{"compound": "Cu(111) with adsorbed CH3CN", "method": "detailed balance with unit sticking on optB88-vdW//rev-vdW-DF2", "remark": "the same calculation in rev-vdW-DF2 missed its lab check on binding energies", "log10 k_des(200 °C) in s⁻¹": 10.3, "log10 k_des(300 °C) in s⁻¹": 11.1, "log10 k_des(400 °C) in s⁻¹": 11.5}
{"compound": "SiF4 adsorbed on Mo(321)", "method": "detailed balance with unit sticking on rev-vdW-DF2", "remark": "this method missed its lab check on binding energies", "log10 k_des(200 °C) in s⁻¹": 12.3, "log10 k_des(300 °C) in s⁻¹": 12.7, "log10 k_des(400 °C) in s⁻¹": 12.9}